{"formula": "BaSr₂Y₄O₉", "sg": "R3, rhombohedral", "xc": "hybrid DFT (HSE06)", "remark": "doubtful: it includes the strain energy of another functional's geometry", "energy of mixing from Sr3Y4O9 and Ba3Y4O9 in the R3 structure [meV/atom]": 1.772}